When NiZrSnSe3 (Cmcm) is calculated with r2SCAN+rVV10, the Im ε_inter at ħω = 0.5 eV is 4.0, the Im ε_inter at ħω = 0.75 eV is 3.0, the Im ε_inter at ħω = 1 eV is 3.5, the Im ε_inter at ħω = 1.25 eV is 7.4, the Im ε_inter at ħω = 1.5 eV is 12 and the Im ε_inter at ħω = 2 eV is 21.